Q: What does r2SCAN give for the (151) surface of Tb5O4F7 (space group Aem2) (remark: perhaps lowered by a distortion)?
A: The surface energy is 0.92 J/m².